Relaxed structures from a DFT study of Zr at the Σ13 (431)[-111] symmetric tilt grain boundary in bcc Mo

They can include metastable forms and reference structures, such as a clean host or a free molecule. Learned potentials proposed many of the starting structures, and made any amorphous part.

A periodic cell (Mo159Zr), relaxed in r2SCAN with the first 24 atoms held:
160
Lattice="10.9146 0 0 -4.5478 9.2756 0 0 0 25.2111" pbc="T T T"
Mo 1.447 1.663 0.618
Mo 4.175 1.663 0.618
Mo 6.904 1.663 0.618
Mo 9.633 1.663 0.618
Mo -2.049 4.208 0.898
Mo 0.68 4.208 0.898
Mo 3.409 4.208 0.898
Mo 6.138 4.208 0.898
Mo -2.865 6.838 1.715
Mo -0.137 6.838 1.715
Mo 2.592 6.838 1.715
Mo 5.321 6.838 1.715
Mo -0.591 2.2 23.496
Mo 2.138 2.2 23.496
Mo 4.866 2.2 23.496
Mo 7.595 2.2 23.496
Mo -4.323 8.845 24.313
Mo -1.594 8.845 24.313
Mo 1.135 8.845 24.313
Mo 3.864 8.845 24.313
Mo -0.827 6.301 24.593
Mo 1.902 6.301 24.593
Mo 4.63 6.301 24.593
Mo 7.359 6.301 24.593
Mo -3.891 9.247 2.327
Mo -1.163 9.247 2.328
Mo 1.566 9.247 2.327
Mo 4.295 9.247 2.326
Mo -0.261 2.524 2.94
Mo 2.467 2.525 2.939
Mo 5.196 2.525 2.94
Mo 7.925 2.523 2.942
Mo -1.117 4.984 3.454
Mo 1.612 4.983 3.454
Mo 4.34 4.983 3.454
Mo 7.069 4.984 3.453
Mo -2.05 7.49 4.158
Mo 0.68 7.488 4.155
Mo 3.407 7.489 4.154
Mo 6.136 7.487 4.154
Mo 1.588 0.719 4.774
Mo 4.316 0.72 4.771
Mo 7.046 0.72 4.77
Mo 9.776 0.719 4.774
Mo 0.666 3.223 5.373
Mo 3.395 3.222 5.375
Mo 6.122 3.223 5.375
Mo 8.851 3.225 5.371
Mo -0.213 5.712 5.963
Mo 2.517 5.71 5.965
Mo 5.246 5.715 5.961
Mo 7.973 5.713 5.964
Mo -3.872 8.233 6.639
Mo -1.142 8.227 6.628
Mo 1.583 8.227 6.628
Mo 4.313 8.23 6.63
Mo -0.209 1.446 7.226
Mo 2.523 1.441 7.228
Mo 5.254 1.437 7.227
Mo 7.98 1.441 7.226
Mo -1.126 3.943 7.829
Mo 1.597 3.943 7.826
Mo 4.33 3.936 7.831
Mo 7.057 3.943 7.826
Mo 6.139 6.446 8.436
Mo -2.044 6.452 8.43
Mo 0.688 6.455 8.432
Mo 3.418 6.451 8.43
Mo -2.981 8.947 9.118
Mo -0.248 8.961 9.144
Mo 2.488 8.956 9.141
Mo 5.21 8.955 9.146
Mo 0.736 2.127 9.682
Mo 6.186 2.14 9.668
Mo 8.907 2.14 9.659
Mo 3.463 2.158 9.665
Mo 2.537 4.703 10.246
Mo -0.211 4.699 10.257
Mo 5.273 4.701 10.264
Mo 7.985 4.692 10.262
Mo -1.234 7.076 10.865
Mo 1.498 7.104 10.871
Mo 4.217 7.098 10.879
Mo 6.951 7.11 10.887
Mo 7.98 0.447 11.715
Mo 10.631 0.436 11.749
Mo 5.362 0.477 11.759
Zr 2.568 0.47 11.909
Mo -1.003 2.996 11.987
Mo 4.473 3.04 11.987
Mo 7.211 3.012 11.991
Mo 1.715 3.115 11.997
Mo -0.571 7.502 13.226
Mo 2.161 7.566 13.221
Mo 4.884 7.574 13.231
Mo -3.324 7.502 13.265
Mo 0.182 5.036 13.565
Mo 2.932 5.046 13.56
Mo 5.638 5.024 13.555
Mo 8.372 5.001 13.562
Mo 1.034 2.414 14.314
Mo 3.755 2.409 14.312
Mo 6.479 2.404 14.313
Mo 9.216 2.402 14.319
Mo 7.49 0.002 14.924
Mo 10.226 0 14.935
Mo 0.2 9.268 14.91
Mo -2.524 9.256 14.958
Mo -1.586 6.723 15.579
Mo 1.142 6.734 15.571
Mo 3.866 6.735 15.565
Mo 6.588 6.717 15.575
Mo -0.724 4.263 16.084
Mo 2.004 4.269 16.079
Mo 4.729 4.262 16.077
Mo 7.46 4.259 16.082
Mo 0.202 1.766 16.771
Mo 2.932 1.763 16.767
Mo 5.658 1.76 16.761
Mo 8.388 1.763 16.766
Mo -3.43 8.542 17.386
Mo -0.699 8.542 17.387
Mo 2.024 8.546 17.381
Mo 4.754 8.544 17.387
Mo -2.505 6.037 17.996
Mo 0.225 6.04 17.996
Mo 2.951 6.04 17.995
Mo 5.679 6.037 17.994
Mo 6.562 3.549 18.582
Mo -1.623 3.551 18.584
Mo 1.107 3.551 18.583
Mo 3.834 3.55 18.58
Mo 2.041 1.044 19.249
Mo 4.769 1.044 19.247
Mo 7.497 1.044 19.248
Mo 10.226 1.044 19.248
Mo -1.626 7.836 19.841
Mo 1.103 7.836 19.841
Mo 3.83 7.836 19.839
Mo 6.559 7.835 19.843
Mo -0.701 5.333 20.444
Mo 2.027 5.332 20.444
Mo 4.755 5.332 20.444
Mo 7.484 5.332 20.444
Mo 0.216 2.831 21.057
Mo 2.945 2.832 21.056
Mo 5.674 2.832 21.055
Mo 8.402 2.832 21.055
Mo 1.146 0.33 21.76
Mo 3.875 0.33 21.76
Mo 6.604 0.33 21.76
Mo 9.332 0.33 21.761
Mo -2.544 7.149 22.272
Mo 0.185 7.149 22.271
Mo 2.914 7.149 22.271
Mo 5.642 7.149 22.27
Mo -1.62 4.602 22.887
Mo 1.109 4.602 22.887
Mo 3.838 4.602 22.886
Mo 6.566 4.602 22.886

A periodic cell (Mo159Zr), relaxed in r2SCAN with the first 24 atoms held:
160
Lattice="10.9146 0 0 -4.5478 9.2756 0 0 0 25.2111" pbc="T T T"
Mo 1.447 1.663 0.618
Mo 4.175 1.663 0.618
Mo 6.904 1.663 0.618
Mo 9.633 1.663 0.618
Mo -2.049 4.208 0.898
Mo 0.68 4.208 0.898
Mo 3.409 4.208 0.898
Mo 6.138 4.208 0.898
Mo -2.865 6.838 1.715
Mo -0.137 6.838 1.715
Mo 2.592 6.838 1.715
Mo 5.321 6.838 1.715
Mo -0.591 2.2 23.496
Mo 2.138 2.2 23.496
Mo 4.866 2.2 23.496
Mo 7.595 2.2 23.496
Mo -4.323 8.845 24.313
Mo -1.594 8.845 24.313
Mo 1.135 8.845 24.313
Mo 3.864 8.845 24.313
Mo -0.827 6.301 24.593
Mo 1.902 6.301 24.593
Mo 4.63 6.301 24.593
Mo 7.359 6.301 24.593
Mo -3.895 9.246 2.324
Mo -1.167 9.246 2.326
Mo 1.563 9.246 2.326
Mo 4.289 9.244 2.325
Mo -0.269 2.522 2.936
Mo 2.459 2.524 2.943
Mo 5.19 2.523 2.939
Mo 7.918 2.524 2.938
Mo -1.123 4.981 3.456
Mo 1.603 4.981 3.457
Mo 4.332 4.982 3.453
Mo 7.061 4.982 3.453
Mo -2.059 7.487 4.154
Mo 0.67 7.487 4.156
Mo 3.4 7.485 4.158
Mo 6.126 7.485 4.156
Mo 1.576 0.72 4.77
Mo 4.304 0.719 4.767
Mo 7.036 0.717 4.769
Mo 9.765 0.722 4.768
Mo 0.658 3.228 5.383
Mo 3.386 3.222 5.369
Mo 6.11 3.222 5.372
Mo 8.843 3.222 5.372
Mo -0.231 5.714 5.962
Mo 2.502 5.709 5.964
Mo 5.232 5.706 5.963
Mo 7.959 5.709 5.962
Mo -3.896 8.224 6.628
Mo -1.167 8.228 6.627
Mo 1.56 8.227 6.626
Mo 4.293 8.217 6.632
Mo -0.229 1.429 7.224
Mo 2.5 1.438 7.219
Mo 5.231 1.44 7.218
Mo 7.962 1.432 7.221
Mo -1.154 3.937 7.828
Mo 1.567 3.931 7.814
Mo 4.306 3.939 7.839
Mo 7.045 3.936 7.82
Mo -2.067 6.449 8.432
Mo 0.663 6.444 8.443
Mo 6.134 6.438 8.437
Mo 3.4 6.461 8.429
Mo -2.994 8.945 9.135
Mo -0.278 8.967 9.12
Mo 2.462 8.964 9.125
Mo 5.199 8.951 9.139
Mo 0.699 2.127 9.663
Mo 3.432 2.107 9.669
Mo 6.162 2.128 9.661
Mo 8.883 2.123 9.658
Mo -0.275 4.689 10.289
Mo 5.292 4.674 10.285
Mo 7.965 4.673 10.274
Zr 2.503 4.715 10.413
Mo -1.267 7.092 10.886
Mo 4.24 7.134 10.865
Mo 6.95 7.094 10.886
Mo 1.433 7.219 10.874
Mo 2.492 0.398 11.696
Mo 5.228 0.411 11.708
Mo 7.956 0.427 11.712
Mo 10.66 0.406 11.692
Mo -1.016 2.955 11.993
Mo 4.476 2.951 12.011
Mo 7.193 2.96 12
Mo 1.706 2.869 12.067
Mo -3.275 7.597 13.231
Mo -0.543 7.584 13.228
Mo 2.197 7.555 13.222
Mo 4.913 7.58 13.228
Mo 0.233 5.047 13.486
Mo 5.683 5.04 13.529
Mo 8.413 5.053 13.509
Mo 2.958 5.014 13.608
Mo 1.025 2.402 14.349
Mo 3.78 2.416 14.348
Mo 6.503 2.414 14.333
Mo 9.222 2.416 14.328
Mo 4.8 0.003 14.94
Mo 7.52 0.001 14.93
Mo 10.247 0.002 14.939
Mo 2.068 0.002 14.951
Mo -1.56 6.732 15.553
Mo 1.162 6.742 15.562
Mo 3.899 6.738 15.567
Mo 6.625 6.734 15.558
Mo -0.705 4.277 16.068
Mo 2.02 4.276 16.079
Mo 4.765 4.275 16.09
Mo 7.482 4.277 16.073
Mo 0.221 1.771 16.785
Mo 2.953 1.773 16.778
Mo 5.684 1.77 16.776
Mo 8.409 1.772 16.771
Mo -3.408 8.545 17.386
Mo -0.68 8.548 17.389
Mo 2.05 8.547 17.387
Mo 4.775 8.547 17.385
Mo -2.485 6.045 17.988
Mo 0.242 6.046 17.989
Mo 2.97 6.047 17.992
Mo 5.702 6.046 17.993
Mo -1.607 3.559 18.581
Mo 1.122 3.559 18.584
Mo 3.851 3.559 18.583
Mo 6.583 3.558 18.584
Mo 10.242 1.048 19.25
Mo 2.057 1.048 19.253
Mo 4.785 1.049 19.251
Mo 7.514 1.049 19.25
Mo -1.612 7.839 19.84
Mo 1.116 7.839 19.841
Mo 3.845 7.84 19.841
Mo 6.573 7.839 19.84
Mo -0.691 5.337 20.442
Mo 2.038 5.337 20.443
Mo 4.767 5.337 20.442
Mo 7.497 5.336 20.442
Mo 0.225 2.835 21.055
Mo 2.954 2.835 21.058
Mo 5.683 2.835 21.057
Mo 8.412 2.835 21.056
Mo 1.154 0.333 21.76
Mo 3.883 0.332 21.761
Mo 6.612 0.333 21.761
Mo 9.34 0.332 21.761
Mo 5.649 7.15 22.271
Mo -2.537 7.151 22.271
Mo 0.191 7.151 22.271
Mo 2.92 7.15 22.271
Mo -1.615 4.603 22.886
Mo 1.113 4.602 22.886
Mo 3.842 4.603 22.886
Mo 6.571 4.603 22.886

A periodic cell (Mo159Zr), relaxed in r2SCAN with the first 24 atoms held:
160
Lattice="10.9146 0 0 -4.5478 9.2756 0 0 0 25.2111" pbc="T T T"
Mo 1.447 1.663 0.618
Mo 4.175 1.663 0.618
Mo 6.904 1.663 0.618
Mo 9.633 1.663 0.618
Mo -2.049 4.208 0.898
Mo 0.68 4.208 0.898
Mo 3.409 4.208 0.898
Mo 6.138 4.208 0.898
Mo -2.865 6.838 1.715
Mo -0.137 6.838 1.715
Mo 2.592 6.838 1.715
Mo 5.321 6.838 1.715
Mo -0.591 2.2 23.496
Mo 2.138 2.2 23.496
Mo 4.866 2.2 23.496
Mo 7.595 2.2 23.496
Mo -4.323 8.845 24.313
Mo -1.594 8.845 24.313
Mo 1.135 8.845 24.313
Mo 3.864 8.845 24.313
Mo -0.827 6.301 24.593
Mo 1.902 6.301 24.593
Mo 4.63 6.301 24.593
Mo 7.359 6.301 24.593
Mo -3.893 9.24 2.327
Mo -1.163 9.24 2.325
Mo 1.564 9.24 2.325
Mo 4.293 9.241 2.326
Mo -0.265 2.514 2.938
Mo 2.462 2.513 2.938
Mo 5.192 2.513 2.938
Mo 7.92 2.512 2.937
Mo 7.062 4.972 3.449
Mo -1.124 4.97 3.45
Mo 1.604 4.973 3.453
Mo 4.335 4.971 3.45
Mo -2.054 7.472 4.159
Mo 0.673 7.471 4.158
Mo 3.403 7.472 4.155
Mo 6.133 7.471 4.153
Mo 1.578 0.7 4.768
Mo 4.307 0.699 4.769
Mo 7.036 0.699 4.772
Mo 9.763 0.699 4.771
Mo 0.656 3.202 5.37
Mo 3.386 3.201 5.365
Mo 6.118 3.198 5.367
Mo 8.843 3.205 5.369
Mo -0.223 5.689 5.967
Mo 2.508 5.686 5.958
Mo 5.235 5.687 5.961
Mo 7.964 5.688 5.961
Mo -3.886 8.199 6.629
Mo -1.162 8.2 6.629
Mo 1.572 8.196 6.626
Mo 4.304 8.194 6.622
Mo -0.225 1.406 7.221
Mo 2.507 1.407 7.223
Mo 5.227 1.411 7.22
Mo 7.959 1.398 7.229
Mo -1.153 3.9 7.82
Mo 1.585 3.902 7.81
Mo 4.326 3.905 7.804
Mo 7.043 3.907 7.822
Mo -2.061 6.415 8.443
Mo 0.662 6.403 8.418
Mo 3.404 6.417 8.446
Mo 6.139 6.414 8.432
Mo -2.99 8.925 9.141
Mo -0.255 8.912 9.146
Mo 2.486 8.941 9.113
Mo 5.208 8.917 9.141
Mo 0.694 2.094 9.659
Mo 3.427 2.111 9.656
Mo 6.159 2.104 9.657
Mo 8.891 2.103 9.662
Mo 2.559 4.572 10.223
Mo -0.236 4.624 10.253
Mo 5.261 4.642 10.269
Mo 7.962 4.642 10.271
Mo 4.269 7.047 10.885
Mo -1.31 7.052 10.916
Mo 6.939 7.057 10.891
Zr 1.47 6.999 10.989
Mo 2.479 0.419 11.697
Mo 5.199 0.445 11.708
Mo 7.943 0.412 11.685
Mo 10.676 0.427 11.704
Mo -1.012 2.966 11.995
Mo 1.72 2.98 11.996
Mo 4.456 2.965 11.998
Mo 7.181 2.959 11.997
Mo -3.304 7.62 13.24
Mo 4.908 7.624 13.231
Mo -0.589 7.631 13.256
Mo 2.188 7.681 13.315
Mo 0.209 5.092 13.509
Mo 2.94 5.072 13.522
Mo 5.663 5.069 13.503
Mo 8.397 5.074 13.506
Mo 1.027 2.449 14.329
Mo 3.755 2.449 14.333
Mo 9.217 2.449 14.335
Mo 6.487 2.45 14.336
Mo 10.241 0.04 14.949
Mo 2.047 0.045 14.95
Mo 7.523 0.048 14.962
Mo 4.773 0.053 14.963
Mo -1.574 6.767 15.564
Mo 1.154 6.767 15.568
Mo 3.895 6.757 15.564
Mo 6.615 6.762 15.56
Mo -0.713 4.31 16.069
Mo 2.013 4.307 16.071
Mo 4.744 4.305 16.072
Mo 7.47 4.307 16.068
Mo 0.217 1.802 16.778
Mo 2.942 1.805 16.779
Mo 5.675 1.803 16.778
Mo 8.405 1.81 16.785
Mo -3.416 8.575 17.392
Mo -0.69 8.576 17.395
Mo 2.042 8.573 17.398
Mo 4.771 8.574 17.393
Mo -2.493 6.07 17.99
Mo 0.235 6.069 17.993
Mo 2.965 6.069 17.993
Mo 5.693 6.069 17.993
Mo -1.613 3.582 18.581
Mo 1.115 3.583 18.582
Mo 3.844 3.582 18.582
Mo 6.572 3.584 18.584
Mo 2.05 1.069 19.253
Mo 4.779 1.069 19.253
Mo 7.508 1.069 19.255
Mo 10.237 1.069 19.254
Mo -1.618 7.856 19.843
Mo 1.111 7.857 19.845
Mo 3.841 7.856 19.844
Mo 6.569 7.856 19.842
Mo -0.695 5.353 20.443
Mo 2.034 5.352 20.443
Mo 4.762 5.352 20.443
Mo 7.492 5.351 20.443
Mo 0.221 2.849 21.056
Mo 2.949 2.849 21.057
Mo 5.678 2.848 21.057
Mo 8.408 2.848 21.057
Mo 1.151 0.342 21.761
Mo 3.88 0.342 21.76
Mo 6.609 0.342 21.76
Mo 9.338 0.342 21.761
Mo -2.54 7.159 22.273
Mo 0.189 7.158 22.272
Mo 2.918 7.159 22.272
Mo 5.646 7.158 22.272
Mo -1.62 4.608 22.886
Mo 1.109 4.608 22.886
Mo 3.838 4.607 22.886
Mo 6.567 4.607 22.884

A periodic cell (Mo159Zr), relaxed in r2SCAN with the first 24 atoms held:
160
Lattice="10.9146 0 0 -4.5478 9.2756 0 0 0 25.2111" pbc="T T T"
Mo 1.447 1.663 0.618
Mo 4.175 1.663 0.618
Mo 6.904 1.663 0.618
Mo 9.633 1.663 0.618
Mo -2.049 4.208 0.898
Mo 0.68 4.208 0.898
Mo 3.409 4.208 0.898
Mo 6.138 4.208 0.898
Mo -2.865 6.838 1.715
Mo -0.137 6.838 1.715
Mo 2.592 6.838 1.715
Mo 5.321 6.838 1.715
Mo -0.591 2.2 23.496
Mo 2.138 2.2 23.496
Mo 4.866 2.2 23.496
Mo 7.595 2.2 23.496
Mo -4.323 8.845 24.313
Mo -1.594 8.845 24.313
Mo 1.135 8.845 24.313
Mo 3.864 8.845 24.313
Mo -0.827 6.301 24.593
Mo 1.902 6.301 24.593
Mo 4.63 6.301 24.593
Mo 7.359 6.301 24.593
Mo -3.89 9.243 2.327
Mo -1.162 9.244 2.331
Mo 1.566 9.244 2.33
Mo 4.295 9.243 2.327
Mo -0.265 2.518 2.942
Mo 2.463 2.519 2.94
Mo 5.193 2.519 2.94
Mo 7.922 2.518 2.943
Mo -1.118 4.98 3.455
Mo 1.608 4.978 3.455
Mo 4.337 4.978 3.453
Mo 7.067 4.975 3.455
Mo -2.051 7.479 4.159
Mo 0.677 7.482 4.167
Mo 3.411 7.478 4.152
Mo 6.138 7.478 4.154
Mo 1.584 0.709 4.773
Mo 4.307 0.713 4.771
Mo 7.041 0.709 4.768
Mo 9.773 0.705 4.769
Mo 0.658 3.21 5.375
Mo 3.387 3.215 5.372
Mo 6.113 3.215 5.373
Mo 8.845 3.205 5.379
Mo -0.225 5.691 5.966
Mo 2.508 5.694 5.961
Mo 5.241 5.699 5.962
Mo 7.967 5.696 5.967
Mo -3.875 8.209 6.632
Mo -1.159 8.21 6.638
Mo 1.565 8.199 6.599
Mo 4.315 8.206 6.624
Mo -0.209 1.42 7.231
Mo 2.511 1.427 7.228
Mo 5.237 1.429 7.226
Mo 7.981 1.444 7.208
Mo -1.135 3.925 7.832
Mo 1.587 3.919 7.828
Mo 4.314 3.934 7.826
Mo 7.049 3.932 7.828
Mo -2.053 6.424 8.448
Mo 3.42 6.394 8.443
Mo 6.144 6.43 8.448
Mo 0.676 6.42 8.452
Mo -2.979 8.932 9.157
Mo -0.297 8.925 9.164
Zr 2.486 8.931 9.179
Mo 5.259 8.94 9.165
Mo 0.72 2.122 9.672
Mo 3.433 2.115 9.672
Mo 8.907 2.135 9.671
Mo 6.156 2.18 9.683
Mo 2.522 4.645 10.278
Mo -0.211 4.655 10.276
Mo 5.255 4.65 10.278
Mo 7.987 4.677 10.279
Mo 4.214 7.045 10.913
Mo -1.249 7.072 10.909
Mo 6.945 7.061 10.902
Mo 1.46 6.996 10.952
Mo 2.493 0.427 11.728
Mo 10.695 0.434 11.726
Mo 5.229 0.444 11.759
Mo 7.966 0.477 11.833
Mo -0.999 2.984 11.996
Mo 1.725 2.971 12.001
Mo 4.445 2.976 12.009
Mo 7.184 2.999 12.007
Mo -3.293 7.602 13.237
Mo -0.57 7.608 13.246
Mo 4.895 7.596 13.234
Mo 2.163 7.606 13.252
Mo 0.209 5.065 13.512
Mo 2.936 5.06 13.521
Mo 5.661 5.06 13.525
Mo 8.393 5.064 13.522
Mo 1.025 2.43 14.33
Mo 3.755 2.428 14.331
Mo 6.483 2.43 14.328
Mo 9.212 2.432 14.324
Mo 2.046 0.025 14.945
Mo 4.778 0.027 14.948
Mo 7.508 0.026 14.947
Mo 10.232 0.024 14.935
Mo 3.882 6.75 15.562
Mo -1.574 6.751 15.56
Mo 1.154 6.751 15.561
Mo 6.61 6.751 15.561
Mo -0.715 4.293 16.069
Mo 2.011 4.291 16.069
Mo 4.74 4.291 16.072
Mo 7.47 4.292 16.07
Mo 0.21 1.787 16.771
Mo 2.94 1.787 16.774
Mo 5.67 1.787 16.775
Mo 8.398 1.789 16.772
Mo -3.421 8.562 17.387
Mo -0.692 8.56 17.39
Mo 2.038 8.561 17.392
Mo 4.766 8.562 17.388
Mo -2.497 6.057 17.99
Mo 0.232 6.056 17.991
Mo 2.961 6.057 17.99
Mo 5.689 6.057 17.99
Mo -1.616 3.57 18.58
Mo 1.113 3.57 18.58
Mo 3.841 3.57 18.58
Mo 6.57 3.57 18.581
Mo 2.047 1.059 19.249
Mo 4.776 1.059 19.25
Mo 7.505 1.059 19.25
Mo 10.233 1.059 19.249
Mo -1.62 7.848 19.84
Mo 1.109 7.847 19.841
Mo 3.838 7.847 19.841
Mo 6.567 7.848 19.84
Mo -0.697 5.344 20.441
Mo 2.032 5.344 20.442
Mo 4.761 5.344 20.441
Mo 7.489 5.344 20.44
Mo 0.22 2.842 21.054
Mo 2.948 2.841 21.055
Mo 5.677 2.842 21.055
Mo 8.406 2.842 21.055
Mo 1.15 0.337 21.76
Mo 3.878 0.337 21.759
Mo 6.608 0.337 21.759
Mo 9.336 0.337 21.759
Mo -2.54 7.154 22.271
Mo 0.188 7.155 22.27
Mo 2.917 7.155 22.271
Mo 5.645 7.154 22.271
Mo -1.62 4.605 22.884
Mo 1.109 4.606 22.885
Mo 3.838 4.605 22.885
Mo 6.567 4.605 22.885

A periodic cell (Mo159Zr), relaxed in r2SCAN with the first 24 atoms held:
160
Lattice="10.9146 0 0 -4.5478 9.2756 0 0 0 25.2111" pbc="T T T"
Mo 1.447 1.663 0.618
Mo 4.175 1.663 0.618
Mo 6.904 1.663 0.618
Mo 9.633 1.663 0.618
Mo -2.049 4.208 0.898
Mo 0.68 4.208 0.898
Mo 3.409 4.208 0.898
Mo 6.138 4.208 0.898
Mo -2.865 6.838 1.715
Mo -0.137 6.838 1.715
Mo 2.592 6.838 1.715
Mo 5.321 6.838 1.715
Mo -0.591 2.2 23.496
Mo 2.138 2.2 23.496
Mo 4.866 2.2 23.496
Mo 7.595 2.2 23.496
Mo -4.323 8.845 24.313
Mo -1.594 8.845 24.313
Mo 1.135 8.845 24.313
Mo 3.864 8.845 24.313
Mo -0.827 6.301 24.593
Mo 1.902 6.301 24.593
Mo 4.63 6.301 24.593
Mo 7.359 6.301 24.593
Mo -3.898 9.244 2.33
Mo -1.165 9.242 2.327
Mo 1.563 9.242 2.325
Mo 4.291 9.24 2.322
Mo -0.268 2.515 2.942
Mo 2.462 2.516 2.939
Mo 5.191 2.516 2.938
Mo 7.92 2.515 2.941
Mo -1.126 4.975 3.453
Mo 1.603 4.975 3.456
Mo 4.33 4.974 3.455
Mo 7.059 4.976 3.452
Mo -2.058 7.477 4.154
Mo 0.674 7.474 4.157
Mo 3.401 7.48 4.155
Mo 6.127 7.478 4.158
Mo 1.583 0.704 4.766
Mo 4.308 0.704 4.767
Mo 7.037 0.705 4.769
Mo 9.765 0.709 4.778
Mo 0.655 3.21 5.366
Mo 3.388 3.204 5.367
Mo 6.111 3.208 5.371
Mo 8.835 3.213 5.369
Mo -0.236 5.7 5.964
Mo 2.499 5.688 5.973
Mo 5.227 5.692 5.965
Mo 7.956 5.697 5.964
Mo -3.891 8.198 6.627
Mo -1.154 8.203 6.625
Mo 1.567 8.201 6.633
Mo 4.289 8.198 6.633
Mo -0.241 1.405 7.185
Mo 2.513 1.413 7.219
Mo 5.241 1.414 7.219
Mo 7.953 1.414 7.224
Mo -1.155 3.923 7.822
Mo 4.316 3.919 7.831
Mo 7.035 3.928 7.826
Mo 1.596 3.954 7.799
Mo -2.065 6.436 8.448
Mo 3.402 6.423 8.45
Mo 6.119 6.417 8.446
Mo 0.669 6.427 8.451
Mo -2.968 8.86 9.127
Mo -0.251 8.921 9.149
Mo 2.461 8.916 9.148
Mo 5.184 8.909 9.143
Zr 0.697 2.106 9.684
Mo 3.475 2.109 9.668
Mo 6.158 2.109 9.665
Mo 8.837 2.105 9.661
Mo -0.24 4.692 10.299
Mo 2.522 4.667 10.292
Mo 5.247 4.663 10.284
Mo 7.96 4.66 10.284
Mo -1.239 7.06 10.904
Mo 1.493 7.075 10.9
Mo 4.213 7.064 10.9
Mo 6.943 7.062 10.904
Mo 2.506 0.423 11.727
Mo 5.219 0.413 11.713
Mo 7.939 0.416 11.701
Mo 10.646 0.389 11.742
Mo -1.016 2.979 12.016
Mo 1.757 2.997 12.047
Mo 4.464 2.971 12.005
Mo 7.173 2.967 12.004
Mo -3.269 7.604 13.239
Mo -0.547 7.613 13.236
Mo 2.185 7.615 13.236
Mo 4.915 7.622 13.234
Mo 0.213 5.079 13.522
Mo 2.956 5.076 13.524
Mo 5.679 5.071 13.514
Mo 8.408 5.074 13.511
Mo 1.039 2.439 14.346
Mo 3.775 2.438 14.342
Mo 6.497 2.439 14.337
Mo 9.224 2.438 14.334
Mo 2.065 0.032 14.945
Mo 4.795 0.035 14.948
Mo 7.524 0.032 14.947
Mo 10.253 0.033 14.956
Mo -1.562 6.76 15.562
Mo 1.166 6.762 15.561
Mo 3.895 6.76 15.559
Mo 6.623 6.757 15.559
Mo -0.708 4.303 16.072
Mo 2.024 4.302 16.074
Mo 4.752 4.301 16.074
Mo 7.48 4.301 16.072
Mo 0.224 1.797 16.778
Mo 2.953 1.795 16.778
Mo 5.682 1.795 16.778
Mo 8.41 1.796 16.777
Mo -3.407 8.568 17.391
Mo -0.68 8.569 17.391
Mo 2.049 8.569 17.39
Mo 4.778 8.568 17.391
Mo -2.487 6.065 17.991
Mo 0.242 6.066 17.991
Mo 2.971 6.066 17.992
Mo 5.699 6.064 17.991
Mo -1.607 3.577 18.582
Mo 1.122 3.578 18.582
Mo 3.851 3.578 18.582
Mo 6.579 3.577 18.582
Mo 2.055 1.065 19.252
Mo 4.784 1.065 19.251
Mo 7.513 1.064 19.252
Mo 10.242 1.064 19.252
Mo -1.612 7.853 19.842
Mo 1.117 7.853 19.841
Mo 3.845 7.853 19.841
Mo 6.574 7.852 19.842
Mo -0.691 5.349 20.442
Mo 2.038 5.349 20.442
Mo 4.767 5.349 20.442
Mo 7.496 5.349 20.443
Mo 0.225 2.846 21.057
Mo 2.954 2.845 21.057
Mo 5.682 2.845 21.056
Mo 8.41 2.845 21.057
Mo 1.155 0.34 21.76
Mo 3.883 0.34 21.76
Mo 6.612 0.34 21.76
Mo 9.341 0.34 21.76
Mo -2.537 7.158 22.272
Mo 0.191 7.157 22.272
Mo 2.92 7.158 22.271
Mo 5.649 7.157 22.272
Mo -1.617 4.607 22.886
Mo 1.112 4.607 22.885
Mo 3.84 4.607 22.885
Mo 6.569 4.606 22.886
